According to revPBE+D3(BJ), rhombohedral Al1 As1 In1 Sb1 in R3m has an electronic DOS in a window of about ±0.2 eV centered on the Fermi energy of 0.432 states/eV per atom. At the PBEsol level, monoclinic Ge3 Ni4 Si1 in Pm (at 1.5 gigapascals) shows an electronic DOS in a window of about ±0.2 eV centered on the Fermi energy of 0.291 states/eV per atom. According to LDA, rhombohedral Fe1 In1 O3 in R3c (ferromagnetic) (remark: doubtful) has an electronic DOS in a window of about ±0.2 eV centered on the Fermi energy of 0.642 states/eV per atom and a spin polarisation near the Fermi level of -89.66 %. At the PBE level, rock salt scandium nitride (-2.4% [110] uniaxial strain, lateral dimensions fixed) shows an electronic DOS in a window of about ±0.2 eV centered on the Fermi energy of 0.025 states/eV per atom, a strain energy of 9.199 meV atom⁻¹ and a uniaxial stress σ (positive in tension) of -10.59 GPa. At the PBE+SOC level, orthorhombic Ag3 Al2 Cu3 in Pmm2 shows an electronic DOS in a window of about ±0.2 eV centered on the Fermi energy of 0.312 states/eV per atom. According to PW91, tetragonal Bi2 Li1 Mn1 in P4/nmm (remark: not the ground state) has an electronic DOS in a window of about ±0.2 eV centered on the Fermi energy of 0.709 states/eV per atom, a spin polarisation near the Fermi level of -22.95 % and a highest spin magnetic moment among all atomic sites of 3.224 μ_B. According to r2SCAN, PbZnSSe in P4/mmm has an electronic DOS in a window of about ±0.2 eV centered on the Fermi energy of 0.185 states/eV per atom and an average electron speed at the Fermi level of 7.216 10⁵ m/s. According to vdW-DF, hexagonal As1 Se2 Te2 Y1 in P-6m2 (lattice parameters set to YTaSe2Te2 values) has an electronic DOS in a window of about ±0.2 eV centered on the Fermi energy of 0.853 states/eV per atom. At the SCAN level, WMo4As4P in Cm (+2.4% biaxial strain in the (001) plane) shows an electronic DOS in a window of about ±0.2 eV centered on the Fermi energy of 0.397 states/eV per atom. According to PBEsol, trigonal C3 Nb1 Ti1 W1 in P3m1 has an electronic DOS in a window of about ±0.2 eV centered on the Fermi energy of 0.367 states/eV per atom. According to GFN1-xTB (tight binding), Si2C in P-3m1 has an electronic DOS in a window of about ±0.2 eV centered on the Fermi energy of 0.585 states/eV per atom. At the vdW-DF level, hexagonal In1 La3 in P63/mmc (-3.6% biaxial strain in (10-10), no Poisson relaxation) shows an electronic DOS in a window of about ±0.2 eV centered on the Fermi energy of 1.419 states/eV per atom, a strain energy of 23.75 meV atom⁻¹ and a mean biaxial stress (tension positive) of -3.427 GPa. According to revTPSS, tetragonal In1 Si1 in I-4m2 (at 1.5 gigapascals) has an electronic DOS in a window of about ±0.2 eV centered on the Fermi energy of 0.457 states/eV per atom and an average electron speed at the Fermi level of 10.61 10⁵ m/s. At the r2SCAN+D3(BJ) level, cubic selenium in Pm-3m shows an electronic DOS in a window of about ±0.2 eV centered on the Fermi energy of 0.460 states/eV per atom, an average electron speed at the Fermi level of 16.79 10⁵ m/s and a relative energy E_rel (reference: P3221 structure) of 211.8 meV atom⁻¹. According to r2SCAN, tetragonal Al2 Ni1 Ru1 in P4/mmm ((001) plane strained biaxially by -2%) has an electronic DOS in a window of about ±0.2 eV centered on the Fermi energy of 0.329 states/eV per atom and an average electron speed at the Fermi level of 5.655 10⁵ m/s. According to PBE, cubic Mn1 Sn3 Te4 in Pm-3m (remark: not the ground state; doubtful) has an electronic DOS in a window of about ±0.2 eV centered on the Fermi energy of 0.031 states/eV per atom and a spin polarisation near the Fermi level of 41.54 %. At the PBE level, orthorhombic In1 Li1 O1 Te1 in Pmm2 ((001) plane strained biaxially by -1.6%) shows an electronic DOS in a window of about ±0.2 eV centered on the Fermi energy of 0.230 states/eV per atom and an average electron speed at the Fermi level of 5.032 10⁵ m/s. At the PBE level, monoclinic Ge1 Si3 Ta1 Ti3 in Pm shows an electronic DOS in a window of about ±0.2 eV centered on the Fermi energy of 0.489 states/eV per atom. At the PBEsol level, hexagonal Ge1 Pd4 Si1 in P-6m2 (at 6 gigapascals) shows an electronic DOS in a window of about ±0.2 eV centered on the Fermi energy of 0.490 states/eV per atom. At the PBEsol level, hexagonal Cd1 Ga2 O6 Si1 in P-6m2 (lattice parameters set to CdIn2SiO6 values) shows an electronic DOS in a window of about ±0.2 eV centered on the Fermi energy of 0.068 states/eV per atom. According to LDA, hexagonal Cr1 Se4 Ta1 in P-6m2 (remark: doubtful: a missing or small moment may come from starting with too little spin, or none) has an electronic DOS in a window of about ±0.2 eV centered on the Fermi energy of 0.474 states/eV per atom. At the LDA level, half-Heusler TiRuSb in F-43m shows an electronic DOS in a window of about ±0.2 eV centered on the Fermi energy of 1.432 states/eV per atom and an average electron speed at the Fermi level of 2.354 10⁵ m/s. At the r2SCAN level, tetragonal Co1 Cu2 in I4/mmm ((110) plane strained biaxially by +1%) shows an electronic DOS in a window of about ±0.2 eV centered on the Fermi energy of 0.628 states/eV per atom, an average electron speed at the Fermi level of 4.518 10⁵ m/s, a spin polarisation near the Fermi level of -56.42 % and a highest spin magnetic moment among all atomic sites of 1.860 μ_B. At the PBEsol level, Ag2AlBC2 in P-6m2 (on the lattice of Na2AlBC2) shows an electronic DOS in a window of about ±0.2 eV centered on the Fermi energy of 0.255 states/eV per atom.